Measurements on MnBr2 (trigonal, P-3m1) find an ordered moment of 5 μB (for Mn, 1.35 K). We ran PBEsol+SOC on hexagonal MnBr2 (space group No. 186) and found that its largest spin moment on one atom is 4.412 μB and its largest orbital moment on one atom, in size is 0.010 μB.
We ran GGA-PBEsol on orthorhombic Zr3Se2 (space group No. 69) and found that its calculated band gap is 0.00 eV.